tetragonal Lu₂CrAlO₆ (space group P4/mmm) was studied in CHGNet 0.3.0 (machine-learned potential) (remark: not the ground state), where its lowest Γ-point phonon frequency excluding acoustic modes (imaginary reported as negative) equals -357.5 cm-1.

Experiment gives Hf2Si (I4/mcm) a formation enthalpy of -190 kJ/mol (298 K). tetragonal Hf₂Si (space group I4/mcm) was studied in SevenNet-0 (machine-learned potential), where its ΔHf equals -0.74 eV/atom.

triclinic C₄H₁₂F₄O₂Se₂Sn₂ (space group P1̄) (at 2 GPa) was studied in SCAN+rVV10, where its CBM effective mass equals 1.33 m_e.

rhombohedral SrZrO₃ (space group R3̄c) was studied in DFT-HSE06, where its calculated electronic band gap equals 5.28 eV.

Within DFT-PBEsol, cubic CoTi₂O₄ (space group Fd3̄m) is found to have a near-Fermi-level density of states (DOS, window half-width ≈ 0.4 eV) of 0.702 states/eV per atom, a spin polarisation in the vicinity of the Fermi level of -56.35 % and a largest local spin magnetic moment μ_spin of 2.054 μ_B.

Within DFT-HSE06, tetragonal Lu₄FeMg₃ (space group P4/mmm) (on the lattice of Lu4FeZn3) is found to have a near-Fermi-level density of states (DOS, window half-width ≈ 0.2 eV) of 0.539 states/eV per atom.

orthorhombic MgCd₂SSe₂ (space group Imm2) was studied in DFT-HSE06, where its calculated minimum direct band gap equals 2.155 eV, its arithmetic mean of the Voigt and Reuss shear moduli equals 17.57 GPa, its E_VRH equals 47.45 GPa, its Hill-averaged Poisson ratio equals 0.350, its polycrystalline longitudinal sound velocity equals 4.098 km/s and its polycrystalline shear wave velocity equals 1.969 km/s.

monoclinic Mg₂InAl₂ (space group P2/m) was studied in DFT-HSE06, where its ΔHf equals -0.02 eV/atom.

Within DFT-r2SCAN, tetragonal Ti₂Ag₃ (space group P4/nmm) is found to have a calculated density of 8.225 g/cm3, an avg. NN distance rNN of 2.798 Å, an a of 3.338 Å, a c-axis lattice parameter of 15.19 Å and a minimum nearest-neighbour distance for Ag of 2.790 Å.

Within PET-OMat-S (machine-learned potential), tetragonal V₂Fe (space group I4/mmm) is found to have an arithmetic mean of the Voigt and Reuss shear moduli of 77.51 GPa, an E_VRH of 205.7 GPa, a stiffness matrix element C11 of 291.2 GPa, a stiffness matrix element C12 of 172.9 GPa, a stiffness matrix element C13 of 133.4 GPa and a stiffness matrix element C33 of 320.6 GPa.

Within LAK, tetragonal Zn₃BeN₂O (space group P4/mmm) is found to have a volume per atom of 10.5 Å^3/atom.

Within DFT-PBEsol, monoclinic ordered In₀.₇₅Al₀.₂₅Sb (space group P2/m) (+2.4% shear strain between [100] and [010]) is found to have a near-Fermi-level density of states (DOS, window half-width ≈ 0.2 eV) of 0.598 states/eV per atom, a strain energy Es of 1.123 meV/atom and a σ_shear of 0.542 GPa.